Simulation summary

Au (gold) [Fm-3m, no. 225], Mg_Au–V_Au, at the energy minimum of the migration path | PBEsol (remark: a rival form or path lies close; this method missed its lab check) | elastic dipole P, with Pij = P δij (positive for expansion of the host) -8.1 eV
zinc-blende gallium antimonide, Ga_Sb, global-minimum configuration found for each charge state | r2SCAN (remark: not checked against measurements) | elastic dipole P at charge -2, Fermi level at the valence band maximum, with Pij = P δij (positive for expansion of the host) -3.1 eV
cubic gallium arsenide, He_i, at the energy minimum of the migration path | r2SCAN (remark: this method missed its lab check) | diagonal component of the isotropic elastic dipole tensor, P11 = P22 = P33 (charge state 0, positive for lattice expansion) 2.0 eV
cubic aluminum arsenide, Ag_i, at the energy minimum of the migration path | r2SCAN (remark: a rival form or path lies close; not checked against measurements) | elastic dipole P at charge +1, Fermi level at the valence band maximum, with Pij = P δij (positive for expansion of the host) 6.5 eV
cubic zinc telluride, Al_Zn, global-minimum configuration found for each charge state | DD-r2SCAN (remark: not checked against measurements) | elastic dipole P at charge +1, Fermi level at the valence band maximum, with Pij = P δij (positive for expansion of the host) 2.1 eV
zinc-blende indium phosphide [F-43m, no. 216], Mg_In, global-minimum configuration found for each charge state | r2SCAN | elastic dipole P at charge -1, Fermi level at the valence band maximum, with Pij = P δij (positive for expansion of the host) -1.4 eV
cubic boron arsenide [F-43m, no. 216], Sb_B, global-minimum configuration found for each charge state | r2SCAN (remark: not checked against measurements) | elastic dipole P at charge +2, Fermi level at the valence band maximum, with Pij = P δij (positive for expansion of the host) 22.9 eV